First-principles data

crystal  symmetry  case  method  remark  result
rhombohedral AlGaInO6Sc  R3  -  PBE  -  orientationally averaged effective hole mass (harmonic average) 1.686 m_0; formation energy referenced to the R3 phases of InAlGa2O6 and InSc2AlO6 -1.914 meV/atom
monoclinic ordered GeS0.5Te0.5(010) slab  Cm  12.1 Å film  HSE06  -  theoretical band gap 1.4 eV
tetragonal CaO6SrTi2  I-42m  -  PBEsol  -  V/N 11 Å³ per atom
monoclinic ordered Ge0.5Si0.5O2  Pc  Si(Ge)^× center, 24-atom cell, from the pure elements  MACE-MPA-0 (machine-learned potential)  -  formation energy -3.5 eV
PbS  -  V(S)^× center in a sheet, 36-atom cell  HSEsol  doubtful  CBM depth below vacuum 2.7 eV
tetragonal InN3Sc2  I4/mmm  -  HSE06  -  theoretical maximum bandgap in the neighbourhood of the Fermi energy 1.613 eV; theoretical gap between the highest occupied and lowest unoccupied levels 1.613 eV
rutile O2Sn  -  Bi(Sn) center, under +3% of biaxial strain in the (001) plane, 1 in 8  LDA  -  substitutional energy 2.6 eV
monoclinic AlAs3Ga2  P2  Sb(As) center (next to 2 Al and 2 Ga), 1 in 12  r2SCAN  doubtful: it includes the strain energy of another functional's geometry  substitutional energy 0.8 eV
cubic HgMnO3  Pm-3m  Ag(Hg) center, 12.5% Ag  PBEsol  -  M_tot per cell 23.04 Bohr magnetons; largest local spin magnetic moment μ_spin 2.614 Bohr magnetons
rhombohedral ordered PbS0.6Te0.4(11-20) slab  R-3m  4.3 Å film  PBEsol  -  E_vac − E_VBM 4.8 eV
orthorhombic ordered Sn0.2Si0.8C  Imm2  -  PET-OMAD-S (machine-learned potential)  -  K0 193 GPa
monoclinic CO4Si  P21  Ga(C) center, 1 in 4  PET-OMat-S+D3(BJ) (machine-learned potential)  -  substitutional energy -1.3 eV
rhombohedral AlBiO3  -  -  HSE06@PBE  -  theoretical maximum bandgap in the neighbourhood of the Fermi energy 4.049 eV; theoretical gap between the highest occupied and lowest unoccupied levels 4.049 eV
Cu3Sn  P63/mmc  neutral Sn vacancy, 24-atom cell  r2SCAN  -  electronic DOS in a window of about ±0.4 eV centered on the Fermi energy 0.263 states/eV per atom
cubic ordered AlAs0.75P0.25  P-43m  -  PBEsol+D3(BJ)  -  K0 80 GPa
bcc Fe  Im-3m  (110) surface, 11.9 Å film  PBEsol  -  average nearest-neighbor distance 2.416 Å; extent of the slab's atomic coordinates along the surface normal 9.873 Å; minimum interatomic distance 2.411 Å